thermal ALD of CoSi2 on Co/Si-terminated CoSi2(110) from Co(EtCp)2, then SiCl4, then H2 (doses: 10 Pa for 2 s then 100 Pa for 10 s then 100 Pa for 10 s, with 5 s purges) was studied in a mean-field microkinetic model on RPBE//rev-vdW-DF2 (worse than guessing on published processes) (remark: this model missed its lab check; growth from the precursor alone may be false; the model has no sink for the precursor's carbon, so any that stays limits growth; some by-products' volatility is assumed; no growth of CoSi2; that may be false, as this functional puts deposition too far uphill), where its net Co GPC at 100 °C equals 0.00 atoms/nm², its net Si GPC at 100 °C equals 0.00 atoms/nm², its net Co GPC at 200 °C equals 0.00 atoms/nm², its net Si GPC at 200 °C equals 0.00 atoms/nm², its net Co GPC at 300 °C equals 0.00 atoms/nm² and its net Si GPC at 300 °C equals 0.00 atoms/nm².